formula & case & functional & remark & result \\
\hline
a-In–Ga–Zn–O with cation ratio In:Ga:Zn = 2:1:1 & In atom (bonded to 5 O; to 6 O without the defect; 3.19 Å from the defect) at interstitial H (charge +1; as a hydroxyl; nearest metals Zn at 2.6 Å, In at 2.7 Å, In at 3.0 Å, In at 3.0 Å and In at 3.0 Å) & HSE06 on r2SCAN geometries & such values missed their lab check, which had only other elements; a learned potential made the glass; includes a lasting rearrangement of the glass & quadrupole coupling constant C_Q of ¹¹⁵In 273 MHz \\
MFM capacitor at V = 0 (film: Pca21 Hf0.5Zr0.5O2 (001), both electrodes: TaN (111) with Ta termination) & 8 cation planes thick, ordered alloy, rock-salt TaN strained to fit the film, abrupt single-domain model, polarization counted from cubic fluorite, with 1/2 H added for each outermost cation at its top interface & PBEsol on r2SCAN+rVV10 geometries & not checked against measurements; an electrode reconstructed; such voltages were far off in lab checks, mostly with the wrong sign & built-in voltage V_bi (top minus bottom electron barrier, D = 0) -0.36 V \\
interstitial H near the a-HfO2/a-SiO2 interface & 3.4 Å from interface 1 in a-SiO2, bonded to 1 O for q = +1 and to 1 Si for q = -1 & hybrid DFT (HSE06) & one site in one model; a metastable level; this method missed its lab check; includes rebonding & total mass-weighted displacement, +1/0 11.1 amu^½ Å \\
4H-silicon carbide & F–vacancy defect pair (F_C–V_C), hexagonal and quasi-cubic C sites, net spin 1 μB at charge +2 and 0 μB at charge +1, metastable configuration at charge +2 & HISS & it has rearranged away from the named sites; such values missed their lab check & vertical luminescence energy for conduction-band electron capture, initial defect charge +2 1.98 eV; vertical optical ionization energy, electron to the conduction band, initial charge state +1 3.42 eV; vertical emission energy for radiative capture of a hole by the defect in charge state +1 0.27 eV; E_abs for hole photoemission to the valence band from q = +2 (vertical) 1.70 eV \\